First-principles data

At the DFT (PBEsol) level, tetragonal Mg2CdHgTe4 [I-4, no. 82] (+3% (001) biaxial strain) shows a hole mass (harmonic mean over directions) of 0.234 m_e, an energy relative to the unstrained cell of 6.342 meV/atom and a mean in-plane stress, positive in tension of 0.990 GPa.

According to GLLB-SC, 2H-GaP (at a pressure of 2 GPa) has a hole mass (harmonic mean over directions) of 0.310 m_e. In experiments on GaP (zincblende, F-43m) at ambient pressure, the hole mass is 0.5 m_e (300 K).

According to DFT (r2SCAN), orthorhombic Sc2TaNbO8 [Pnc2, no. 30] (+2.4% (001) biaxial strain) has a hole mass (harmonic mean over directions) of 2.243 m_e, an energy relative to the unstrained cell of 14.22 meV/atom and a mean in-plane stress, positive in tension of 8.298 GPa.

At the DFT (r2SCAN) level, rhombohedral Mg3Hg2SeTe4 [R3m, no. 160] shows a hole mass (harmonic mean over directions) of 0.227 m_e.

According to DFT (PBEsol), CdZnS2 [P3m1] (+2% biaxial strain in the (0001) plane) has a hole mass (harmonic mean over directions) of 0.405 m_e, an energy relative to the unstrained cell of 5.525 meV/atom and a mean in-plane stress, positive in tension of 2.138 GPa.

According to DFT (r2SCAN), tetragonal BaAgPO4 [I-4, no. 82] has a hole mass (harmonic mean over directions) of 6.639 m_e and a median energy of the optical transitions of 11.02 eV.

At the WC level, O3-NaCoO2 [R-3m] (+0.5% uniaxial strain along [1-100]) (remark: doubtful) shows a hole mass (harmonic mean over directions) of 4.436 m_e.

At the DFT (r2SCAN) level, orthorhombic IrAsTe [Pca2_1, no. 29] shows a hole mass (harmonic mean over directions) of 0.344 m_e and a median energy of the optical transitions of 3.717 eV.